Within AMSET without the carriers' screening of phonons (r2SCAN's bands fitted to HSE06's, with spin-orbit coupling), bismuth ruthenium telluride (BiRuTe) [P2₁/c, no. 14] is found to have an AMSET electron drift mobility at T = 600 K of 48 cm²/(V s), a peak n-type thermoelectric power factor S²σ at 600 K from AMSET of 42.1 μW/(cm K²), an n-type Seebeck coefficient S (10¹⁹ cm⁻³, 600 K, AMSET) of -411 uV/K, a zT_max (n-type, 600 K, assumed κ_lat) of 1.07, an AMSET electron mobility along the second-best axis at 600 K of 62 cm²/(V s) and an inverse electron lifetime due to polar phonons in the impurity-free crystal at 600 K of 41.1 per ps.